First-principles data

Compound	Space group	System	Theory	Remark	Resistivity ρ at 300 K [μΩ cm]
Hf2VCN2	Cm	on the lattice of Nb2VCN2	DFT-PBEsol	doubtful	135.7
TiZn intermetallic	Pmma	lattice fixed to that of TiAl	DFT-r2SCAN	-	40.6
BaSi2	P63mc	-	DFT-r2SCAN	doubtful	62.4
NbNi2Zn	P4/mmm	-	DFT-r2SCAN	-	12.5
Mg6AlSn intermetallic	Amm2	-	DFT-r2SCAN	-	11.8
MgZr3Au2NiAl2	Amm2	-	DFT-r2SCAN	-	81.2
niobium ruthenium zinc germanide (NbRu4Zn2Ge)	P4/mmm	-	DFT-PBEsol	-	18.8
ZnCo3Al2 intermetallic	P4/mmm	-	DFT-r2SCAN	-	4.5